Computed values

With PET-OMAD-S (machine-learned potential), we obtain for MgSn2 (space group R-3m, rhombohedral) a mean atomic volume of 26.9 Å^3/atom. With HSEsol, we obtain for marcasite ferrous disulfide ((001) biaxial strain, ε∥ = +1.5%, ε⊥ = 0) a calculated direct gap Eg,dir of 2.949 eV. Calculations on MgYIr2Ge2 (space group P-3m1) with HSE yield a mean atomic volume of 17.4 Å^3/atom. Calculations on Ti2TaCu3 (space group Pmmm, orthorhombic) (in the Ti2TaAl3 lattice) with GGA-PBEsol yield an average DOS within approximately ±0.2 eV of the Fermi level of 1.204 states/eV per atom and an orientationally averaged ρλ figure of merit of 6.881 10⁻¹⁶ Ω m².